Simulation summary

| crystal | symmetry | case | functional | remark | highest optical phonon frequency at Γ [1/cm] |
|---|---|---|---|---|---|
| ordered Zn0.4Cd0.6S0.2Se0.8 | Imm2 | -0.75% (001) biaxial strain | Stillinger-Weber (force field) | without LO-TO splitting | 366 |